GaF2I + HI → GaFI2 + HF protolysis transition state in the gas phase, singlet pathway by ωB97X-D3(BJ) => magnitude of the imaginary frequency 588 cm-1, total Hirshfeld charge on the first reactant's atoms -0.18 e
As vacancy in the interfacial region of pseudomorphic In0.5Al0.5As on In0.5Ga0.5As(001), 0.7 Å into the In0.5Ga0.5As from interface 1, at a site bonded to 1 Al + 1 Ga + 2 In by HSE06 hybrid DFT (remark: one site in one model) => net spin moment (charge state +3) 0.00 μB, shortest distance across the vacancy, In-In (charge state +3) 4.99 Å
In-Ga-Zn oxide (amorphous, 1:4:1 metal atomic ratio), Ga atom (bonded to 5 O; 3.50 Å from the defect) at interstitial H (charge +1; as a hydroxyl; nearest metals Ga at 2.4 Å, Zn at 2.5 Å, Ga at 3.1 Å, Ga at 3.2 Å and Ga at 3.3 Å) by HSE06 on r²SCAN geometries (remark: such values missed their lab check; a learned potential made the glass; includes a lasting rearrangement of the glass; the sign means little, as η is near 1) => quadrupole coupling C_Q of ⁷¹Ga -7.1 MHz
beta-Ga2O3 in C2/m, Os on Ga's site, charge +1, spin 1, on the Ga site with 6 O at a mean 2.00 Å, about Cs symmetry, nucleus: Ga with 4 O at 1.82 to 1.88 Å, 3.38 Å from the atom with the most spin, mean of 2 alike by HSE06 hybrid DFT => net spin on the atom (in its Voronoi cell) 0.005 electrons, net s spin on the atom (in its PAW sphere) 0.002 electrons, net p spin on the atom (in its PAW sphere) 0.003 electrons, net d spin on the atom (in its PAW sphere) 0.002 electrons
H at an interstitial site in amorphous In-Ga-Mg oxide (In:Ga:Mg = 1:1:1 at. ratio), simulation cell of 154 atoms, sample ID 4, Fermi level at the conduction band bottom, energies vs. ½H2 by HSE06 hybrid DFT (remark: a learned potential made the glass; not checked against measurements) => formation energy at the most stable site (charge +1) -0.81 eV, formation energy at the most stable site (charge -1, counting only the hydride at -1) 0.39 eV, formation energy at the most stable site (charge -1, as a hydroxyl beside two trapped electrons) -0.30 eV
gas-phase dissociation SbCl3(NHMe2) → SbCl3 + HNMe2 by PBE0-D3(BJ)//ωB97X-D3(BJ) (remark: not checked against measurements) => bond dissociation energy at 0 K 0.64 eV
reaction of NbHCl4 with H2 to form NbH2Cl3 and HCl in the gas phase by transition-state theory with Eckart tunneling on ωB97M-V//ωB97X-D3(BJ) (remark: this method missed its lab check on rates) => log10 of the rate constant in cm³ molecule⁻¹ s⁻¹ (100 °C, high-pressure limit) -29.4, log10 of the rate constant in cm³ molecule⁻¹ s⁻¹ (200 °C, high-pressure limit) -25.7, log10 of the rate constant in cm³ molecule⁻¹ s⁻¹ (300 °C, high-pressure limit) -23.2, log10 of the rate constant in cm³ molecule⁻¹ s⁻¹ (400 °C, high-pressure limit) -21.5
LiTaO3 (10-11) surface in R3c, LiNbO3-type structure, 16.9 Å slab, stepped surface, 5.47 × 9.09 Å cell at 86°, one of the two faces, Li atom 0.66 Å below the topmost atom by r2SCAN meta-GGA (remark: may depend on the slab's thickness; the slab may have begun to change phase, so it may depend on the thickness) => Bader charge 0.91 e, shortest Li-O distance 1.916 Å
3C-SiC in F-43m, point defect Mg_Si, spin magnetic moments of 2 and 1 μB in charge states 0 and -1, respectively by HSE06 hybrid DFT (remark: from an extrapolated curve; such barriers missed their lab check, and real ones can be far lower) => classical capture barrier from the configuration-coordinate curves (electron capture at charge 0) 0.56 eV, classical capture barrier from the configuration-coordinate curves (hole capture at charge -1) 0.25 eV
GaN, P_N–Ca_Ga, total spin moment of 1 μB in the +2 charge state and 0 μB in the +1 charge state, with a metastable structure in the +1 charge state by r2SCAN meta-GGA (remark: it has rearranged away from the named sites; one charge is never the lowest (negative U); such energies were too low in their lab check) => vertical emission energy if radiative (electron capture at charge +2) 1.42 eV, vertical photoionization energy (hole release from charge +2) 0.95 eV
Pca2₁ ZrO2 with 12.5% Ti on the cation sites, on a (001) polar-phase template at +2% epitaxial strain, in its own energetically favored orientation, one Zr28Ti4O64 quasirandom configuration by r²SCAN+rVV10 (remark: not checked against measurements) => energy relative to the polar Pca21 film -11.6 meV per formula unit
quartz-type GeO2, F_O–Al_Ge, minimum-energy configuration at every charge state by r2SCAN meta-GGA (remark: not checked against measurements) => lowest principal value of the elastic dipole (positive if it expands the crystal) (charge 0) -0.6 eV, middle principal value of the elastic dipole (positive if it expands the crystal) (charge 0) 0.5 eV, highest principal value of the elastic dipole (positive if it expands the crystal) (charge 0) 3.0 eV
free monolayer of h-BN, one impact of a neutral 25 eV F atom, incident along the normal, on a line that passes 0.71 Å from B at the top and 0.73 Å from N at the top, slab at 0 K, depths below the host's highest atom, negative above it by r²SCAN molecular dynamics (remark: one trajectory, not a mean) => kinetic energy of the projectile (at 49.5 fs) 0.90 eV, kinetic energy of the projectile (at 76.5 fs) 0.19 eV, kinetic energy of the projectile (at 134.2 fs) 0.55 eV, kinetic energy of the projectile (at 226.3 fs) 0.59 eV, kinetic energy of the projectile (at 303.9 fs) 0.74 eV, kinetic energy of the projectile (at 416.8 fs) 0.23 eV
the reaction Rh(CH2CHCH2)(CO)2* → Rh(CH2CHCH)(CO)2* + H* on Si-terminated MnP-type RhSi(011) (axes b < a < c) precovered with 3.8 CH2CHCH2 per nm², 1.58 nm² cell by harmonic transition-state theory on r²SCAN+rVV10//rev-vdW-DF2 (remark: the same calculation in rev-vdW-DF2 missed its lab check on clean surfaces' barriers; the layer has a lower arrangement that the search missed; the barrier may be far too high, as the path may not begin at the reactant's lowest pose; the barrier may be too low, as DFT didn't follow the whole path; any barrier to entering the layer is left out; may be too fast, as any rise to the separated fragments isn't counted) => log10 of the reaction probability per collision from the gas (300 °C, if the layer doesn't block it) -0.4
Ga dangling bond backed by two As atoms and one O atom near the Al2O3 interface with the cation-terminated (001) face of In0.5Ga0.5As, 0.5 Å into the In0.5Ga0.5As from interface 2, the lower cation-terminated (001) face of In0.5Ga0.5As against Al2O3, total charge -1, reaction: Ga-H + H in a bond of the channel → bare Ga + H2 by HISS (remark: one path at one site in one model; the bonds that change differ from those named; not checked against measurements) => energy of the initial state relative to the neutral dangling bond alone, H2 in the gas and an electron at the conduction edge of In0.5Ga0.5As -0.09 eV, energy of the transition state relative to the neutral dangling bond alone, H2 in the gas and an electron at the conduction edge of In0.5Ga0.5As 1.03 eV, energy of the final state relative to the neutral dangling bond alone, H2 in the gas and an electron at the conduction edge of In0.5Ga0.5As 0.29 eV
α-cristobalite SiO2(101) with 4.9 single silanols per nm², band of the bend of OH bonded to Hf and In (one mode per cell) at the reacting site after the step Hf-O-H* + InMe3 → Hf-O-InMe2* + CH4 (earlier: HfCl4 binds at O-H and loses Cl as HCl, then H2O replaces the grafted group's Cl with OH, releasing HCl (three times)), 1.6 nm² cell by rev-vdW-DF2 (remark: not checked against measurements; the product may have lower forms) => infrared intensity (per cell, field normal to the surface) 0.4 km/mol
the gas-phase dissociative electron attachment e⁻ + PtCl2(tmeda) → PtCl(tmeda)⁻ (rearranged) + Cl, tmeda: tetramethylethylenediamine by r²SCAN-D4//ωB97X-D3(BJ) (remark: not checked against measurements) => thermochemical threshold energy at 0 K 3.08 eV
In-Ga-Zn oxide (amorphous, 3:2:1 metal atomic ratio), O atom (bonded to 3 In and 1 Zn at 2.02 to 2.26 Å), pristine structure from quench run 7 by HSE06 on r²SCAN geometries (remark: such values missed their lab check; a learned potential made the glass) => quadrupole coupling C_Q of ¹⁷O 2.80 MHz
gaseous LaCl2(OEt)⁺, doublet, cation of: dichloro(ethoxo)lanthanum by ωB97X-D3(BJ) => zero-point energy 1.861 eV
short-circuited W(110)/Hf0.5Zr0.5O2(001)/W(110) capacitor with a polar Pca2_1 film, 8 cation planes thick, ordered alloy, bcc W strained to fit the film, abrupt single-domain model, polarization counted from cubic fluorite, with Ti in place of the metal of the electrode's first plane at its top interface, at the top electrode by PBEsol on r²SCAN+rVV10 geometries (remark: the same calculation in r2SCAN+rVV10 missed its lab check; a band edge is near the Fermi level in r2SCAN+rVV10, so carriers may spill into the film; electrons in the film probably pin an interface's barrier; includes any change in the interface's bonding) => change in the electron barrier on polarization switching (pointing away from the electrode minus toward it) 0.70 eV
amorphous Ga-Zn-O with Ga:Zn = 2:1, O atom (bonded to 2 Ga and 1 Zn; 3.76 Å from the defect) at interstitial H (charge -1; as a hydroxyl; nearest metals Zn at 2.4 Å, Ga at 2.4 Å, Ga at 2.4 Å, Zn at 2.5 Å and Ga at 2.6 Å) by HSE06 on r²SCAN geometries (remark: such values missed their lab check; a learned potential made the glass; metals trap two of the electrons; includes a lasting rearrangement of the glass) => quadrupole coupling C_Q of ¹⁷O 5.13 MHz
reaction [Cr(C2H3N3)(H2O)5]³⁺ + C2H3N3 ⇌ [Cr(C2H3N3)2(H2O)4]³⁺ + H2O in aqueous solution, ligand, in any protonation state: 1,2,4-triazole by ωB97M-V/SMD//B3LYP-D4 with 12 explicit outer waters (remark: this method missed its lab check; the method's mean absolute error on like measurements is 2.5 log units) => log10 of the binding constant at 25 °C 1.8, standard Gibbs energy of reaction at 25 °C -10.2 kJ/mol
amorphous In-Ga oxide (In:Ga = 1:5), O atom (bonded to 2 In and 2 Ga; 3.83 Å from the defect) at an O vacancy holding two H (charge +2; as one H on metal and a hydroxyl; the missing O was bonded to 3 Ga; nearest metals Ga at 1.9 Å, Ga at 1.9 Å, Ga at 3.1 Å, Ga at 3.8 Å and Ga at 3.9 Å) by r2SCAN meta-GGA (remark: such values missed their lab check; a learned potential made the glass) => quadrupole coupling C_Q of ¹⁷O 1.90 MHz, field-gradient asymmetry η 0.41
monoclinic ZrO2 in P21/c, F_O–Cl_O, charge 0, on the O site with 3 Zr at 2.05 to 2.16 Å, atom: Cl with 4 Zr at 2.46 to 3.13 Å, 1 F at 2.59 Å and 8 O at 2.72 to 3.06 Å, part of the defect by r²SCAN ΔSCF (remark: such values missed their lab check, which had only other elements) => core-level Cl 2p binding-energy shift (relative to Cl on O's site at charge +1) -0.35 eV, initial-state part of the Cl 2p shift (relative to Cl on O's site at charge +1) -0.24 eV, final-state (screening) part of the Cl 2p shift (relative to Cl on O's site at charge +1) -0.11 eV